Simulation summary

C substituting for O near the a-Al$_{2}$O$_{3}$/a-InGa$_{3}$Zn$_{2}$O$_{8}$ interface, z = 1.8 Å into amorphous InGa$_{3}$Zn$_{2}$O$_{8}$, with z = 0 at interface 1; HSE06 (remark: one site in one model; one charge is only metastable; includes a wider rearrangement of the stack; an unsure charge correction; its depth differs with its charge; this method missed its lab check); Fermi level above the amorphous InGa$_{3}$Zn$_{2}$O$_{8}$ VBM at which charge states +6 and +4 have equal formation energy 4.05 eV
Zn substituting for Hf near the a-HfO$_{2}$/a-InGa$_{3}$Zn$_{2}$O$_{8}$ interface, distance to interface 2 = 5.6 Å, in a-HfO$_{2}$, O coordination number 7; HISS (remark: one site in one model; a metastable level in HSE06; includes a wider rearrangement of the stack; involves a charge at which the stack's own anions bond to each other; not converged with the cell's size; the same calculation in HSE06 missed its lab check); Fermi level above the amorphous InGa$_{3}$Zn$_{2}$O$_{8}$ VBM at which charge states 0 and -1 have equal formation energy 2.20 eV